Calculated properties

formula  space group  system  functional  remark  result
interstitial H$_{2}$ in a-InGaZnO$_{4}$  -  E$_{C}$ − E$_{F}$ = 0 eV, reference: H$_{2}$(g)  HSE  a learned potential made the glass; not checked against measurements  SD of ΔE$_{f}$ over void-adjacent sites (q = 0, no H$_{2}$ dissociation) 0.09 eV
WCl$_{5}$/a-SiO$_{2}$ (dried surface, strained exposed Si, 1.4 free OH nm⁻²)  -  molecular adsorbate, areal density 0.69 nm⁻²  r2SCAN+rVV10  this method missed its lab check; one small patch, and a learned potential made the glass; the surface is metastable, as it has a lower form; at best metastable, as a reacted form is lower in r2SCAN+rVV10; a bond of the surface opens  E$_{ad}$ (negative values indicate attraction to the surface) -1.34 eV
monoclinic HfO2  P21/c  Fe on Hf's site, charge -2, spin 2, about C1 symmetry, nucleus: O with 2 Hf at 1.98 to 2.05 Å and 1 Fe at 2.09 Å, 2.09 Å from the atom with the most spin  PBEsol on HSE06 geometries  -  ¹⁷O isotropic hyperfine coupling constant -10.9 MHz; ¹⁷O axial hyperfine parameter b with A∥ = a + 2b -1.74 MHz; ¹⁷O NQCC -1.19 MHz; Voronoi atomic spin population ρ 0.057 electrons
reaction Ru(CH2CHCHCH2)(PhEt)* + O* → Ru(CH2CHCHCH)(PhEt)* + OH* on Ru(0001)  -  PhEt: ethylbenzene  r2SCAN+rVV10//rev-vdW-DF2  this method puts whole depositions too far uphill  reaction energy at infinite separation of the adsorbed species -0.06 eV